DFT results

Q: What does M06-SX give for Ga3P2As in P3m1, #156?
A: The calculated widest gap near the Fermi level is 1.897 eV and the calculated gap between filled and empty levels is 1.897 eV.

Task: estimate the HSE06 result for a neutral P self-interstitial in Al3PAs2 in I-4m2, #119 (30-site supercell).
Answer: calculated widest gap near the Fermi level 0.676 eV, calculated gap between filled and empty levels 0.477 eV, net spin moment of the cell 1 μB and largest spin moment on one atom 0.207 μB

Q: What does DD-RSH-CAM give for a neutral vacancy on the Fe sublattice in double perovskite Ca2FeSbO6 (40-site supercell) (remark: not the ground state; doubtful)?
A: The calculated widest gap near the Fermi level is 2.737 eV.

Task: estimate the PBEsol result for neutral antisite Lu on the La sublattice (site 2 of 2) in La2YLuO6 in R3, #146 (30-site supercell).
Answer: calculated widest gap near the Fermi level 3.817 eV and calculated gap between filled and empty levels 3.817 eV

Q: What does HSE06 give for neutral antisite Zn on the Ge sublattice in ZnInGeN3 in P21, #4 (36-site supercell) (remark: doubtful: the run may have ended in a false, metastable or unconverged electronic or spin state)?
A: The calculated widest gap near the Fermi level is 1.052 eV, the calculated gap between filled and empty levels is 0.000 eV, the net spin moment of the cell is 2 μB and the largest spin moment on one atom is 0.526 μB.

Task: estimate the WC result for Y incorporated on the Sc sublattice (site 2 of 2) in cubic Sc2O3 (1 of 16 replaced).
Answer: calculated widest gap near the Fermi level 3.871 eV and calculated gap between filled and empty levels 3.871 eV
In experiments on undoped Sc2O3 (cubic, Ia-3), the band gap is 6.0 eV.

Q: What does BEEF-vdW give for neutral antisite Te on the Zn sublattice (site 4 of 6) in Zn6S3Se2Te in P3m1, #156 (36-site supercell)?
A: The calculated widest gap near the Fermi level is 0.500 eV and the calculated gap between filled and empty levels is 0.500 eV.

Q: What does HSE06 give for a neutral vacancy on the O sublattice (next to 1 Cd and 5 Zn) in CdZn5O6 in C2/m, #12 (24-site supercell)?
A: The calculated widest gap near the Fermi level is 1.456 eV and the calculated gap between filled and empty levels is 1.456 eV.

Q: What does r2SCAN0 give for Rh substituting for As (3-fold site) in alpha-As2Te3 in C2/m (1 in 12) (remark: doubtful: the k-mesh, or the interpolation on it, may be too coarse)?
A: The calculated widest gap near the Fermi level is 1.656 eV and the calculated gap between filled and empty levels is 1.656 eV.
Measurements on undoped As2Te3 (monoclinic, C2/m) find a band gap of 1.0 eV (0 K).

Q: What does SCAN0 give for Te incorporated on the Se sublattice in 1T-SnSe2 (1 of 18 replaced)?
A: The calculated widest gap near the Fermi level is 1.917 eV and the calculated gap between filled and empty levels is 1.917 eV.
Experimentally, undoped SnSe2 (trigonal, P-3m1) has a band gap of 0.97 eV (indirect).

Task: estimate the vdW-DF-cx result for RbPtO6I in P312, #149.
Answer: calculated widest gap near the Fermi level 2.143 eV and calculated gap between filled and empty levels 2.143 eV

Task: estimate the DD-RSH-CAM result for Bi incorporated on the Sn sublattice in HfSnO4 in Cmmm, #65 (1 of 8 replaced) (remark: doubtful).
Answer: calculated widest gap near the Fermi level 1.862 eV

Q: What does r2SCAN0 give for a neutral H interstitial defect in CaFeTeO6 in P312, #149 (27-site supercell) (remark: doubtful)?
A: The calculated widest gap near the Fermi level is 1.718 eV.

Q: What does mBEEF give for Rb substituting for Sr in SrIn2SnO6 in R3 (1 in 4)?
A: The calculated widest gap near the Fermi level is 1.730 eV and the calculated gap between filled and empty levels is 0.000 eV.

Q: What does HSE06 give for Pb incorporated on the Cu sublattice in Ba2Cu2SSe2 in C2/m, #12 (1 of 8 replaced) (remark: doubtful: a hybrid seldom loses a moment, so this one has probably kept a false state from its start)?
A: The calculated widest gap near the Fermi level is 1.301 eV, the calculated gap between filled and empty levels is 0.000 eV, the net spin moment of the cell is 0.000 μB and the largest spin moment on one atom is 0.000 μB.

Task: estimate the HSE06 result for P substituting for Te (next to 1 Bi and 5 Sb) in a sheet of BiSb3Se4Te2 (1 in 4).
Answer: calculated widest gap near the Fermi level 0.950 eV and calculated gap between filled and empty levels 0.000 eV